wurtzite aluminum nitride (space group P6_3mc, no. 186), substitutional Mg impurity at the Al site next to a substitutional Zn impurity at the Al site, charge 0, spin 1, about Cs symmetry, nucleus: Al with 4 N at 1.88 to 1.93 Å, 4.94 Å from the atom with the most spin | HSE06 (remark: the isotropic part lacks core polarization) | ²⁷Al isotropic hyperfine coupling constant: -10.1 MHz | ²⁷Al dipolar hyperfine coupling b (A∥ = a_iso + 2b): 0.66 MHz